First-principles data

- half-Heusler NbIrGe: evGW0@PBEsol calculated bandgap 0.99 eV
- C15 TiCo2 (Fd-3m), +1% biaxial strain in the (110) plane: HSE12 calculated bandgap 0.00 eV
- tetragonal Ti6AlSn (P4/mmm): hybrid DFT (HSE06) calculated bandgap 0.00 eV
- MgV2O6 (C2/m), -0.8% biaxial strain in the (010) plane: DFT (r2SCAN) calculated bandgap 2.99 eV
- cubic KAu (Fm-3m): hybrid DFT (HSE06) calculated bandgap 2.64 eV
- MgCdO2 (C2/c): hybrid DFT (HSE06) calculated bandgap 2.53 eV
- rhombohedral In3GaAsBi3 (R3m): hybrid DFT (HSE06) calculated bandgap 0.00 eV
- tetragonal Au2PdIn (I-4m2): PBEsol+DMFT calculated bandgap 0.00 eV